Calculated properties

When the (11-20) face of WNb2HfN4 (P-6m2) (4.5 Å film) is calculated with PBEsol, the work function φ is 4.0 eV.